First-principles data

When Bi2CoFeO6 (Pmc21) is calculated with r2SCAN+U, the cell volume per atom is 13.3 Å³ per atom.

We ran r2SCAN on NpNi (Fd-3m) and found that its cell volume per atom is 15.0 Å³ per atom.